ε-Fe5Al8, Ag_Fe (13-fold site), substitution level 1/10 by DFT (LDA) (remark: doubtful: it includes the strain energy of another functional's geometry) => substitutional energy 0.91 eV
chalcopyrite ZnGeAs2 by hybrid DFT (HSE06) => calculated band gap Eg 1.02 eV [expt.: band gap 1.15 eV (chalcopyrite, 300 K)]
rhombohedral CaSnN2 in R-3m, no. 166 by PET-OMAD-S (machine-learned potential) => volume per atom 12.9 Å3/atom
MgPt7Sb2P2 in C2/m, Bi substituting for Sb, 1 in 8 by hybrid DFT (HSE06) (remark: doubtful) => density of electronic states g(E) within roughly 0.4 eV on either side of the Fermi level 0.328 states/eV per atom
CdCo2F6 in P-31m, (10-10) surface, 4.5 Å film by DFT (r2SCAN) => highest spin moment of any atom 2.551 μ_B
tetragonal Ti3Cu2Ga in P4/mmm, no. 123 by PET-MAD-S 1.6 (machine-learned potential) => ΔHf -0.20 eV per atom
tetragonal Co2NiAg in I4/mmm, no. 139 by hybrid DFT (HSE06) => net spin moment 1.20 Bohr magnetons per atom
orthorhombic HfZr2PtAu2Al3 in Amm2, no. 38, Cu_Au, substitution level 1/8 by DFT (r2SCAN) => substitutional energy 0.82 eV
monoclinic Mg3Pb3S4Se2 in C2, no. 5 by rMGGAC => calculated max. energy gap near EF 1.714 eV, calculated energy separation between the highest filled and lowest empty states 1.714 eV
tetragonal Ba5Ag in P4/mmm, no. 123 by hybrid DFT (HSE06) => density of electronic states g(E) within roughly 0.2 eV on either side of the Fermi level 1.108 states/eV per atom
tetragonal La2Ir4RhGe3 in P-4m2, no. 115, Ir_Ge^0 (4-fold site), 30-atom supercell, elemental reference states by hybrid DFT (HSE06) (remark: doubtful: it includes the strain energy of another functional's geometry) => E_form 1.82 eV
(11-20) hexagonal LaNbSi3 surface in P63/mmc, no. 194, film thickness 6.2 Å by DFT (r2SCAN) => density of electronic states g(E) within roughly 0.2 eV on either side of the Fermi level 0.596 states/eV per atom
Rb2TeO2F4 in C2/m, (110) surface, 10.4 Å film by SevenNet-l3i5 (machine-learned potential) => surface formation energy 0.15 J m⁻²
trigonal Cd4Hg2SeTe5 in P3m1, no. 156, P_Te (site 5 of 5), substitution level 1/15 by TM (remark: doubtful: it includes the strain energy of another functional's geometry) => substitutional energy 1.12 eV
(100) monoclinic Pd5Au surface in C2/m, no. 12, film thickness 11.3 Å by AM05 (remark: doubtful: it includes the strain energy of another functional's geometry) => surface formation energy 1.65 J m⁻²
BaSr2Zn in P4mm by DFT (r2SCAN) => density of electronic states g(E) within roughly 0.4 eV on either side of the Fermi level 0.998 states/eV per atom